Computed values

[PBE] normal spinel magnesium aluminate, neutral vacancy on the Mg sublattice, 28-atom host supercell, chemical potentials taken from the elemental phases (remark: doubtful: it includes the strain energy of another functional's geometry): formation energy = 8.61 eV
[PBEsol] TaNbN2 in Imm2, (100) surface, 7.3 Å film: surface energy = 3.32 J/m²
[PBE] Cs4BiNbBr9Cl3 in Cm: hole mass (harmonic mean over directions) = 2.442 m_e, energy of mixing from Cs4BiNbBr12 and Cs4BiNbCl12 in the R-3m structure = 4.201 meV/atom
[LDA] BaPbTiSnO6 in F-43m: highest zone-centre vibration of the computed cell = 803.0 cm⁻¹